DFT results

rev-vdW-DF2 run on AlH(CH3) adsorbed on Al/Ni-terminated NiAl(110) precovered with 3.2 PF3 per nm², 0.94 nm² cell finished: shortest Al–Ni bond length between adsorbate and surface = 2.33 Å, shortest Al-Al bond length at the adsorbate/surface interface = 2.85 Å, shortest H–Ni bond length between adsorbate and surface = 1.56 Å, Al–C bond length in the adsorbate = 1.95 Å, C–H bond length in the adsorbate = 1.10 Å, Al–H bond length in the adsorbate = 1.83 Å